formula, symmetry, method, result
TaVMoFe, F-43m, r2SCAN with spin–orbit coupling, μ_orb of Ta (spins ∥ a) -0.023 Bohr magnetons; μ_orb of V (spins ∥ a) -0.052 Bohr magnetons; μ_orb of Fe (spins ∥ a) 0.061 Bohr magnetons
Mg2TaMoO6, R3, r2SCAN+U, effective hole mass parallel to the ab plane 12 m0; hole effective mass along c 28 m0